AgAs$_{2}$Ba$_{2}$Li (P$\bar{6}$m2) / PBEsol / isotropic shear modulus μ (Hill approximation): 31.32 GPa / isotropic Young's modulus in the Voigt–Reuss–Hill (VRH) scheme: 76.60 GPa / elastic stiffness c11: 100.9 GPa / elastic stiffness c12: 27.28 GPa / elastic stiffness c13: 26.21 GPa
Ge$_{4}$Ti$_{2}$Y (Immm) / PET-OMAD-S (machine-learned potential) / isotropic shear modulus μ (Hill approximation): 42.14 GPa / isotropic Young's modulus in the Voigt–Reuss–Hill (VRH) scheme: 110.4 GPa / Poisson's ratio (Voigt–Reuss–Hill average): 0.310 / longitudinal wave velocity of the polycrystalline aggregate: 4.925 km/s / polycrystalline shear wave velocity: 2.582 km/s / Debye temperature from elastic constants: 329.1 K
CdNi$_{2}$Se$_{4}$Zn (I$\bar{4}$2m) / PET-OMat-S (machine-learned potential) / isotropic shear modulus μ (Hill approximation): 12.17 GPa / isotropic Young's modulus in the Voigt–Reuss–Hill (VRH) scheme: 34.22 GPa / elastic stiffness c11: 79.31 GPa / elastic stiffness c12: 60.90 GPa / elastic stiffness c13: 55.96 GPa / elastic stiffness c33: 59.24 GPa
Ga5P2As2Sb (C2) / GFN1-xTB (tight binding) / isotropic shear modulus μ (Hill approximation): 30.49 GPa / isotropic Young's modulus in the Voigt–Reuss–Hill (VRH) scheme: 78.50 GPa / Poisson's ratio (Voigt–Reuss–Hill average): 0.287 / Vickers hardness H$_{V}$ from an empirical formula: 4.603 GPa / longitudinal wave velocity of the polycrystalline aggregate: 4.673 km/s / polycrystalline shear wave velocity: 2.552 km/s
Ag$_{2}$NaSe$_{2}$Tl (P$\bar{3}$m1) / PET-OMat-S (machine-learned potential) / isotropic shear modulus μ (Hill approximation): 12.38 GPa / isotropic Young's modulus in the Voigt–Reuss–Hill (VRH) scheme: 32.75 GPa / elastic stiffness c11: 76.48 GPa / elastic stiffness c12: 43.46 GPa / elastic stiffness c13: 19.01 GPa / elastic stiffness c33: 24.54 GPa
Cd$_{2}$K$_{2}$SrTe$_{4}$ (C2/m) / PET-OMat-S (machine-learned potential) / isotropic shear modulus μ (Hill approximation): 7.08 GPa / isotropic Young's modulus in the Voigt–Reuss–Hill (VRH) scheme: 18.52 GPa / Poisson's ratio (Voigt–Reuss–Hill average): 0.308 / longitudinal wave velocity of the polycrystalline aggregate: 2.405 km/s / polycrystalline shear wave velocity: 1.268 km/s / Debye temperature from elastic constants: 125.8 K
Ir$_{2}$TiYZr (I$\bar{4}$m2) / PET-OMAD-S (machine-learned potential) / isotropic shear modulus μ (Hill approximation): 29.48 GPa / isotropic Young's modulus in the Voigt–Reuss–Hill (VRH) scheme: 82.63 GPa / elastic stiffness c11: 170.7 GPa / elastic stiffness c12: 121.6 GPa / elastic stiffness c13: 120.3 GPa / elastic stiffness c33: 191.9 GPa
Co$_{9}$MoTa$_{2}$ (R3m) / MACE-MPA-0 (machine-learned potential) / isotropic shear modulus μ (Hill approximation): 108.6 GPa / isotropic Young's modulus in the Voigt–Reuss–Hill (VRH) scheme: 281.9 GPa / elastic stiffness c11: 395.6 GPa / elastic stiffness c12: 169.4 GPa / elastic stiffness c13: 138.6 GPa / elastic stiffness c33: 407.6 GPa
SnSi5Ge6 (P3m1) / PET-OMat-S (machine-learned potential) / isotropic shear modulus μ (Hill approximation): 44.17 GPa / isotropic Young's modulus in the Voigt–Reuss–Hill (VRH) scheme: 108.1 GPa / elastic stiffness c11: 124.8 GPa / elastic stiffness c12: 38.90 GPa / elastic stiffness c13: 26.72 GPa / elastic stiffness c33: 152.3 GPa
C$_{17}$H$_{10}$N$_{5}$O$_{8}$S$_{4}$ (P$\bar{1}$) / rVV10 / isotropic shear modulus μ (Hill approximation): 6.18 GPa / isotropic Young's modulus in the Voigt–Reuss–Hill (VRH) scheme: 16.51 GPa / Poisson's ratio (Voigt–Reuss–Hill average): 0.336
Ca$_{6}$FNSi$_{2}$ (Fm$\bar{3}$m) / PBEsol / isotropic shear modulus μ (Hill approximation): 45.66 GPa / isotropic Young's modulus in the Voigt–Reuss–Hill (VRH) scheme: 107.2 GPa / elastic stiffness c11: 118.3 GPa / elastic stiffness c12: 22.90 GPa / elastic stiffness c44: 44.35 GPa / Poisson's ratio (Voigt–Reuss–Hill average): 0.173
LiNbRuGe (F-43m), on the lattice of LiNbRuSi / PBEsol / isotropic shear modulus μ (Hill approximation): 92.51 GPa / isotropic Young's modulus in the Voigt–Reuss–Hill (VRH) scheme: 242.3 GPa / elastic stiffness c11: 284.8 GPa / elastic stiffness c12: 176.0 GPa / elastic stiffness c44: 132.1 GPa